compound; functional; remark; dissociation energy at 0 K [eV]
the gas-phase dissociation TeH(SiH3)⁺ → TeH + SiH3⁺; ωB97M-V//ωB97X-D3(BJ); not checked against measurements; 2.12
the gas-phase dissociation LaBr2(NH2)⁻ → LaBr2 + NH2⁻; ωB97M-V//ωB97X-D3(BJ); not checked against measurements; 4.65